Calculated properties

Crystal; Space group; Case; Theory; Result; experiment
V2O5; P4/n, no. 85; -; DD-RSH-CAM; calculated difference between the lowest direct and fundamental band gaps (E_dir − Eg) in DD-RSH-CAM 0.00 eV; -
Ir4Rh2Cr; C2/m, no. 12; -; r2SCAN; atomic volume 13.9 A^3/atom; -
GaInSr2O5; Ima2, no. 46; -; HSEsol; calculated bandgap 3.06 eV; -
NbHf4Sc3N8; P4/mmm, no. 123; -; LDA; bulk modulus K 283 GPa; -
eulytine (Bi4Si3O12); -; -; r2SCAN, of the electrons alone, at long wavelengths; "refractive index anisotropy (Δn) 0.000; RI 1.983"; refractive index = 2.029 (at 589 nm)
Th5N4H8; P-1, no. 2; V_{N}⁰, μ_N at the N-rich limit; r2SCAN; formation energy E_f 3.96 eV; -
CaMgTe2; Pnma; -; HSE06; calculated bandgap 2.42 eV; -
BiSc2Sb; P4/mmm, no. 123; -; r2SCAN; net magnetization 0.00 μ_B/atom; -